formula, symmetry, case, functional, remark, r2SCAN final-state (FS) energy of H2S split into neighbouring adsorbates [eV]
ScNiB4, Pbam, (211) surface, r2SCAN, "on (211), next to B and Sc", -2.39